Compound	Symmetry	Case	Theory	Remark	Result
amorphous gallium-zinc oxide (1:5 Ga:Zn)	-	O atom (bonded to 4 Zn; 2.99 Å from the defect) at an O vacancy (charge +2; the missing O was bonded to 4 Zn; nearest metals Zn at 2.1 Å, Zn at 2.6 Å, Zn at 2.7 Å, Zn at 2.8 Å and Zn at 3.4 Å)	r2SCAN	not checked against measurements; a learned potential made the glass; without the cell's charged background, about 0.2 eV higher per unit of positive charge; with the core hole its sign may differ	initial-state O 1s core-level shift (CLS) from the mean O binding energy in the defect-free film 0.36 eV; defect-induced initial-state shift in the O 1s binding energy of the same atom 0.45 eV
(10-10) face of AlN with all outermost Al singly NH2-terminated and all outermost N singly H-terminated	-	reaction N-AlCl2* + NH2 → N-AlCl(NH2)* + Cl (ligand's substitution by a radical; following N-H* + AlCl3 → N-AlCl2* + HCl; the grafted Al is bonded to one N and two NH2 of the surface), calculated in a cell of 0.93 square nanometers	HSE06-D3(BJ)//r²SCAN+rVV10	-	theoretical thin-slab E_g including surface states prior to reaction 4.76 eV; highest occupied level of the slab relative to the vacuum level before the reaction -6.83 eV; position of the initial slab's lowest empty electronic state relative to E_vac -2.08 eV; theoretical E_gap (thin slab, incl. surface states, TS) 3.06 eV; theoretical band gap of the thin slab after the reaction step (surface states included, any gas-phase product removed) 4.81 eV; energy of the slab's highest occupied state with respect to vacuum after reaction and desorption of any gaseous byproduct -6.38 eV
GaN	-	Ca(Ga), charge +1, spin 1, about Cs symmetry, nucleus: Ga with 4 N at 1.92 to 1.96 Å, 1.96 Å from the atom with the most spin, mean of 4 alike	r²SCAN on HSE06 geometries	-	e²qQ/h for ⁶⁹Ga 16.6 MHz; N↑ − N↓ in the atom's Voronoi cell -0.007 electrons
bcc Fe	-	Pd(Fe)	RPBE	this method missed its lab check	ΔE^f (hydrostatic, ΔV/V_0 = -1.5%) 154 meV; ΔE^f (hydrostatic, ΔV/V_0 = +1.5%) -150 meV; ΔE_f at -2% biaxial strain in the (110) plane 244 meV; ΔE_f at +2% biaxial strain in the (110) plane -215 meV; change in defect formation energy at -1% strain under uniaxial stress along [100] 31 meV; change in defect formation energy at +1% strain under uniaxial stress along [100] -30 meV
the aqueous oxidation of the Cd-S bond of Cd(OH)(H2O)2-SH (a cluster model of CdS) by Br2	-	3 further explicit waters, etchant at 1 mol/L, multistep oxidation	r²SCAN-D4/SMD//B3LYP-D4	this method missed its lab check; the metal has fewer neighbors than in many solids, so may react far more easily than its film; the metal may hold too few waters; ωB97M-V's barriers on metals are below measured ones	free energy of activation ΔG_act (25 °C, max. rise from reactants or any prior minimum) 41.5 kJ mol⁻¹; log10 of the Eyring rate constant per bond (s⁻¹) at 25 °C and 1 M etchant 5.5
WSe2	-	recoiling W atom, 2H polytype, bonded to 6 Se, 150-atom cell at 0 K, at r2SCAN+rVV10's lattice, kicked about 3° off [10-10], 65° from pointing at a bonded neighbour, on a line that passes 1.5 Å from the W atom 2.9 Å ahead, one trajectory after a recoil of 29.7 eV	r²SCAN molecular dynamics	-	recoil atom displacement after 1057.03 fs 2.65 angstrom
cubic PtAl2	No. 225	bromine hopping between interstitial positions, lowest-energy state has Br occupying a Pt site with that Pt displaced, Br2 partial pressure 1 bar, assuming dilute solution and no compound	PBEsol + harmonic transition-state theory on rescaled r²SCAN geometries and vibrations	not checked against measurements; the lowest interstitial has a host atom off its site, which may take a high barrier to reach; in the undisturbed crystal it would dissolve less, bind to vacancies much more strongly and perhaps move faster; one saddle of the network is mostly a move of host atoms, with an assumed prefactor; reaching this path from the most stable site may cost more	log₁₀ of the permeability Φ (atoms m⁻¹ s⁻¹) at 100 °C -27.1; log₁₀ of the permeability Φ (atoms m⁻¹ s⁻¹) at 400 °C -6.8; log₁₀ of the permeability Φ (atoms m⁻¹ s⁻¹) at 800 °C 2.7
cubic RhAl	No. 221	K(Rh), rich limits from the elemental reference phases or the onset of spontaneous vacancy formation, neglecting secondary compound phases	optB86b-vdW on r²SCAN geometries	not checked against measurements; may not be converged with the cell's size	solution energy of K under Rh-rich conditions, relative to bulk K 6.50 eV; solution energy of K under Al-rich conditions, relative to bulk K 4.77 eV
substitutional W at the Ti site 0.8 Å below the Si/Ti-terminated TiSi(210) surface	-	lattice constants b < c < a	RPBE on rescaled rev-vdW-DF2 geometries	the same calculation in rev-vdW-DF2 missed its lab check on pure metals	E_sub (W replacing Ti, solid W and Ti as references) 1.12 eV; energy of the impurity at this site relative to the same kind of site 5.1 Å deep (negative means more stable here) -0.20 eV
otherwise clean GaAs(001)-β2(2×4)	-	reaction AsHC(CH3)3* → AsH* + H* + CH2C(CH3)2(g) (β-hydride elimination; the group's β H atom goes to a surface Ga atom that is two bonds from its site) at a threefold atom at the trench's edge and the dimer atom that it bears (Ga-AsHC(CH3)3 and As-H), 2.55 nm² cell	transition-state theory on r²SCAN+rVV10	not checked against measurements; a lower path may exist; the reference surface relaxed to a lower form	log10(k/s⁻¹) at 400 °C -5.6; log10(k/s⁻¹) at 550 °C -2.1; log10(k/s⁻¹) at 700 °C 0.3
reaction ScCp2Cl* → ScCp2* + Cl* on Al/Sc-terminated Al3Sc(111) precovered with 10.3 Sc per nm²	-	2.03 nm² of surface per periodic cell	harmonic transition-state theory on optB88-vdW//rev-vdW-DF2	the same calculation in rev-vdW-DF2 missed its lab check on clean surfaces' barriers; the program warned about an electronic state; may be too fast, as any rise to the separated fragments isn't counted	log10 of the reactive sticking coefficient at 300 °C 0.0
bare anatase-phase TiO2 (101) substrate	-	O atom (bonded to O and 2 Ti of the surface) of adsorbed atomic O, adsorbed at an areal density of 0.86/nm²	HSE06 ΔSCF on r²SCAN+rVV10 geometries	not checked against measurements	shift in O 1s core ionisation energy relative to oxygen attached to 2 H in H2O gas -1.75 eV
TS3 (aq.) of Si-N bond hydrolysis in cluster Si(OH)3-NHSi(CH3)3 modelling SiCN, water attack assisted by H3PO4	-	3 further explicit waters, etchant at 1 mol/L, associative path; at this point: Si-N breaks	B3LYP-D4/C-PCM	-	interatomic distance r(Si-N) for the bond to the departing group 2.662 angstrom; magnitude of the imaginary vibrational frequency 49 1/cm
Si	-	Bi(Si)–V(Si) pair, charge +1, spin 1, about Cs symmetry, nucleus: Si with 4 Si at 2.35 to 2.36 Å, 5.89 Å from the atom with the most spin, mean of 2 alike	HSE06	the ground state is unsure	N↑ − N↓ in the atom's Voronoi cell 0.014 electrons; PAW-sphere s spin population of the atom 0.001 electrons; site-projected net spin of p character (PAW sphere) 0.005 electrons; atomic d spin population ρ_d (PAW sphere) 0.001 electrons
the reaction SiH2Cl2* → SiH2Cl* + Cl* on Si-terminated NbSi2(10-12) precovered with 7.8 CH3 per nm²	-	1.53 nm² cell	r²SCAN+rVV10//rev-vdW-DF2	the same calculation in rev-vdW-DF2 missed its lab check on clean surfaces' barriers; the surface itself rearranges; the layer rearranges into a higher form than its reference, and a lower one may exist; may include a further rebuilding of the surface; it binds differently on the clean surface	TS energy shift, covered minus clean surface, gas-referenced 1.43 eV
CH3OH(ad) → CH3O(ad) + H(ad) on EtCp/Mo(110) (EtCp precoverage 2.3 × 10¹⁴ cm⁻²)	-	1.75 nm² of surface per periodic cell	rev-vdW-DF2	-	O-H bond length in the transition state (breaking bond) 1.26 angstrom; magnitude of the TS imaginary frequency with the slab atoms held fixed 1177 1/cm; Bader charge on the adsorbate in the transition state (net) -0.51 e; zero-point energy contribution to the forward activation barrier -0.18 eV
Ge(100) 2×1 with both atoms of every dimer bearing one H	-	etch step (*Ge)2GeBr2 + Br(g) → (*Ge)GeBr3 + *Ge• (Br• breaking the Ge-Ge back bond; once the site has reacted with 1 HBr), simulation cell with a 1.28 nm² cross-section parallel to the surface	r²SCAN+rVV10	its electronic state is in doubt; the saddle covers only part of the step; without the halogen atom's spin-orbit coupling	zero-point vibrational energy correction to the TS energy, with separated reactants as the zero of energy 0.00 eV
atomic H adsorbed on Rh(211) precovered with 11.2 H per nm²	-	1.78 nm² cell	r²SCAN+rVV10//rev-vdW-DF2	the same calculation in rev-vdW-DF2 missed its lab check on clean surfaces; the slab's lower magnetic state isn't used	energy of formation from H2(g) -0.57 eV
amorphous In-Ga oxide (In:Ga = 2:1)	-	In atom (bonded to 5 O; 3.90 Å from the defect) at an O vacancy (charge 0; the missing O was bonded to 2 In and 1 Ga; nearest metals In at 1.7 Å, Ga at 1.9 Å, In at 2.4 Å, In at 3.4 Å and In at 3.4 Å)	r2SCAN	such values missed their lab check, which had only other elements; a learned potential made the glass; it may ionize in a larger cell	C_Q(¹¹⁵In) 361 MHz; electric-field-gradient (EFG) asymmetry η 0.58
amorphous InGaZnO4	-	In atom (with a share of the trapped electrons; neighbours O at 2.10, 2.21, 2.34 and 2.41 Å; nearest metal In at 2.98 Å; 2.09 Å from the defect) at an O vacancy with one H 4.1 Å away (charge -1; as H on metal; the missing O was bonded to 2 Ga and 1 Zn; the metals nearest to the vacant site are In at 2.0 Å, In at 2.1 Å, In at 2.4 Å, Ga at 2.8 Å and Ga at 3.5 Å)	HSE06 on r²SCAN geometries	such values missed their lab check, which had only other elements; a learned potential made the glass; it may ionize in a larger cell; metals trap two of the electrons, and in HSE06 such forms are almost never as stable as charge +1; the sign means little, as η is near 1	C_Q(¹¹⁵In) 415 MHz; electric-field-gradient (EFG) asymmetry η 0.95
O vacancy with added H near the amorphous ZrO2/amorphous Al2O3 interface	-	d_int = 1.9 Å (in a-Al2O3, from interface #1)	HSE06	one site in one model; the passivant doesn't stay bonded at the defect	net spin magnetic moment in charge state +3 0.00 μB; H–O bond length, the shortest bond of the H atom, in charge state +3 1.005 angstrom; intrinsic atomic orbital (IAO) partial charge of H in charge state +3 0.39 e
gaseous SiMe2(NC4H8)	-	name: dimethyl(pyrrolidino)silicon	binary-encounter-Bethe (BEB) theory on G0W0 levels//ωB97X-D3(BJ)	this method missed its lab check	maximum total electron ionization cross section σ_max 23.9 Å²
cubic ZnS	-	Pd(Zn)	r²SCAN with HSE06 band edges	such peaks were too low in GaN	E_em (radiative h⁺ capture, initial charge -1) 1.53 eV
gas-phase reaction MoO(CH3O)2Cl2 + CH3OH → MoO(CH3O)3Cl + HCl	-	-	ωB97M-V//ωB97X-D3(BJ)	this method missed its lab check on transition metals' reaction enthalpies	enthalpy change from reactants to products at 298 K 15.2 kJ mol⁻¹; reaction Gibbs energy Δ_rG at 100 °C and 1 bar 18.5 kJ mol⁻¹; reaction Gibbs energy Δ_rG at 200 °C and 1 bar 19.8 kJ mol⁻¹; reaction Gibbs energy Δ_rG at 300 °C and 1 bar 20.9 kJ mol⁻¹; reaction Gibbs energy Δ_rG at 400 °C and 1 bar 22.0 kJ mol⁻¹
In-Ga-Zn oxide (amorphous, 2:3:1 metal atomic ratio)	-	Ga atom (neighbours O at 1.81, 1.83, 1.83 and 1.84 Å; nearest metal In at 2.94 Å; 3.94 Å from the defect) at an O vacancy (charge +2; the missing O was bonded to 1 In and 2 Ga; nearest metals Ga at 2.2 Å, In at 2.2 Å, Ga at 2.8 Å, Zn at 3.0 Å and In at 3.1 Å)	HSE06 ΔSCF on r²SCAN geometries	not checked against measurements; a learned potential made the glass; without the cell's charged background, about 0.2 eV higher per unit of positive charge	Ga 2p core-level shift (CLS) from the mean Ga binding energy in the pristine film -0.22 eV
interstitial hydrogen near the interface between HfSiO4 and Si(001)	-	0.2 Å into a-HfSiO4 from interface 2, where HfSiO4 meets the lower (001) face of Si, +1 charge: 1 O neighbour(s), -1 charge: 1 Si neighbour(s)	HISS	one site in one model; its depth differs with its charge; the same calculation in HSE06 missed its lab check	thermodynamic charge-state transition energy (+1/0) from the top of the silicon valence band 0.72 eV
Sn-doped polar orthorhombic HfO2 (Pca2₁) with Sn on 6.25% of cation sites	-	(111) layer, -2% biaxial strain, one quasi-random Hf30Sn2O64 structure, lowest polarization-inversion path found with no constraint on the path, 32 formula units	LDA	not checked against measurements	ferroelectric switching energy barrier 28.3 meV per formula unit
C-type Dy2O3	-	Ti(i)	HSE06	a lower state may be missing; this method missed its lab check on levels	PL band width W(300 K) for hole capture by the +2 state 0.70 eV
monoclinic ZrO2 of space group P21/c doped with La (3.12% of cation sites) and Sc (3.12% of cation sites), compensated by vacancies on 1.56% of O sites	-	zero stress, one Zr30LaScO63 special quasirandom structure (SQS)	LDA	-	ε_r^S (static, mean) 19.8; lowest principal static κ at fixed strain 16.5; intermediate principal low-frequency dielectric constant at constant strain, ionic plus electronic 20.7; maximum principal static dielectric constant, strain-clamped 22.1
rutile SnO2	No. 136	Zn(Sn), charge 0, spin 1, about C2v symmetry, nucleus: Sn with 6 O at 2.03 to 2.08 Å, 3.59 Å from the atom with the most spin, mean of 4 alike	r²SCAN on HSE06 geometries	a lower, rearranged state exists	N↑ − N↓ in the atom's Voronoi cell -0.001 electrons
monoclinic Ga2O3	-	Ca(Ga)–Zn(Ga) pair, charge -1, spin 1/2, on the Ga site with 4 O at a mean 1.84 Å and the Ga site with 6 O at a mean 2.00 Å, about C1 symmetry, nucleus: O with 1 Ga at 1.86 Å, 1 Zn at 1.97 Å and 1 Ca at 2.24 Å, with the most spin	HSE06	-	¹⁷O HFC principal value A_ii (lowest in magnitude) 63.0 MHz; oxygen-17 hyperfine interaction tensor eigenvalue with the middle absolute value 64.9 MHz; oxygen-17 hyperfine interaction tensor eigenvalue farthest from zero -305 MHz; core-polarization contribution to the ¹⁷O isotropic hyperfine coupling constant 104 MHz
amorphous SiO2 with 4.1 × 10¹⁴ F atoms/cm²	-	etch step (*O)SiF3 + HF(g) + HF(g) → *OH + HF(g) + SiF4(g) (HF breaking the last Si-O back bond, with a second HF as the proton's relay; once the site has reacted with 2 HF), Si site, reactant r(Si-F) = 1.56, 1.57, 1.57 Å and r(Si-O) = 1.60 Å, rupture of the 1.60 Å bond, A_cell = 1.45 nm²	transition-state theory on HSE06-D3(BJ)//r²SCAN+rVV10 with a CCSD(T) cluster correction	r2SCAN+rVV10 missed its lab check on barriers; one patch of a glass that a learned potential made; one site of one small amorphous model; the surface is metastable, as it has a lower form	log10 of the rate constant in s⁻¹ for reaction from the adsorbed state at 25 °C -13.6; log10 of the rate constant in s⁻¹ for reaction from the adsorbed state at 250 °C -3.3; log10 of the rate constant in s⁻¹ for reaction from the adsorbed state at 600 °C 2.2